Simulation summary

When CdHg4STe4 (Imm2, orthorhombic) is calculated with DFT-PBEsol, the volume is 32.5 Å³ per atom. We ran WC on MgPdGa (I4mm, tetragonal) and found that its density of electronic states g(E) within roughly 0.2 eV on either side of the Fermi level is 0.281 states/eV per atom, its mean Fermi speed is 8.733 10⁵ m/s, its polycrystalline shear modulus in the Voigt-Reuss-Hill approximation is 39.64 GPa, its modulus of elasticity (Hill average) is 103.6 GPa, its C11 is 125.1 GPa and its C12 is 95.82 GPa.